First-principles data

Co-Fe compound CoFe (space group No. 221), uniaxially strained by +3% along [111]
functional: rSCAN
magnetization M: 2.43 μB/atom
experiment: unstrained CoFe (ordered CsCl type, Pm-3m): saturation moment per atom 2.5 μB (298 K, atomically ordered, approximate value)

SrSi2 (space group P4132)
functional: DFT (r2SCAN)
remark: without LO-TO splitting
maximum zone-center phonon frequency (no LO-TO splitting): 408 cm-1

tetragonal PbTiO$_{3}$
functional: GW (G₀W₀@PBE)
calculated E$_{gap}$: 3.24 eV

Sr$_{2}$PbSnO$_{6}$ (strontium lead tin oxide) (space group No. 12)
functional: DFT (PBE)
formation energy: -1.96 eV per atom